DFT results

formula, space group, case, method, remark, result, lab value
Mn5Sc2S8, I-4m2, -, r²SCAN, -, volume 22.9 Å³ per atom, -
Cd7Ga3Sb3S7, Pmm2, carriers: holes, HSE06, or more, "hole mass in HSE06, in the heaviest direction 50 mₑ", -
In2HfO5, Pnma, -, r²SCAN, -, shear modulus 64 GPa; Young's modulus 168 GPa, -
o-zirconium(IV) nitride, -, -, r²SCAN, -, magnetic moment 0.00 μB per atom, -
NaSi2As3, Cc, -, r²SCAN, -, electronic permittivity by r2SCAN 11.62, -
AlGeSe3, R-3, carriers: electrons, "full matrix elements in PBEsol, on HSE06's bands", -, electron mobility from full matrix elements 810 cm²/(V s), -
MgInAl2As3Se, Pmm2, -, HSE06, -, formation energy -0.67 eV per atom, -
Cu3In2GaO6, C2/m, -, r2SCAN+U, -, density 6.38 g/cm³; energy above competing phases 22 meV/atom, -
CsCo4Te4, C2/m, -, r²SCAN, -, volume 26.8 Å³ per atom, -
InPb, P63/mmc, -, r²SCAN, -, calculated band gap 0.00 eV, "InPb (phase not stated): band gap 0 eV (a metal, no gap)"
LiCuSb, P4/nmm, -, r²SCAN, -, density 5.90 g/cm³; energy above competing phases 9 meV/atom; states at Fermi level 0.32 per eV per atom, -
Na2CuTiO4, C2/m, -, "HSE06, on the structure from r2SCAN+U, of the electrons alone, at long wavelengths", -, refractive index 2.016; birefringence 0.464, -
Ta3NbO6, P-1, -, HSE06, -, volume 13.6 Å³ per atom, -
Ti3Pd2InO, Fd-3m, -, PBEsol, -, bulk modulus 171 GPa, -
Y3CS, C2, spin-orbit: if heavy, r2SCAN with the coupling to phonons, -, "Sommerfeld coefficient γ in r2SCAN, with any correction for spin-orbit coupling 5.88 mJ/(mol K²)", -
AgCdGaTe3, Cm, temperature: 300, HSE06, -, lattice thermal conductivity in its best direction at 300 K by the Boltzmann equation in HSE06 2.40 W/(m K); mean lattice thermal conductivity with one isotope of each element at 300 K by the Boltzmann equation in HSE06 2.26 W/(m K); share of the heat-carrying phonons' scattering that is by four-phonon collisions at 300 K by the Boltzmann equation in HSE06 22.2 %; free path beyond which half of the heat is carried at 300 K by the Boltzmann equation in HSE06 89.6 nm; lattice thermal conductivity along a at 300 K by the Boltzmann equation in HSE06 2.22 W/(m K); lattice thermal conductivity along b at 300 K by the Boltzmann equation in HSE06 2.40 W/(m K), -
arsenic triselenide, C2, -, r2SCAN+rVV10, -, magnetic moment 0.00 μB per atom, -
Sc3InO2, Pmmn, -, "r2SCAN, from the optical spectrum", -, plasma energy of the free electrons 1.73 eV, -
VW6O12, P1, -, r²SCAN, -, formation energy -1.99 eV per atom, -
Rb2GeCl6, Fm-3m, -, r2SCAN+rVV10, -, magnetic moment 0.00 μB per atom, -
Na2MgH4, I4/mmm, "wavelength: 248, thickness: 2000, diameter: 50, bias: 3, gap: HSE06, bands: semilocal", "a photodiode's simulation (drift-diffusion, with HSE06's gap and AMSET on r2SCAN's bands)", "for evenly absorbed light, since the calculation absorbs none", photodiode bandwidth 1.89 GHz; saturation current density 601.0 A/cm², -
Li4MgZr15N20, I4/m, -, r²SCAN, -, least plasma energy over polarisations 4.09 eV; ratio of the second-greatest to the greatest of the three principal plasma energies 1; share of sunlight that a flat surface absorbs 50 %; transmittance of daylight through a film 10 nm thick 77 %; plasmonic quality −ε1/ε2 at 633 nm 0.00; reflectance at 633 nm 12 %, -
Ra3La(BO3)3, R-3, -, r²SCAN, -, magnetic moment 0.00 μB per atom, -
RaMnO3, P63/mmc, -, r²SCAN, -, bulk modulus 91 GPa, -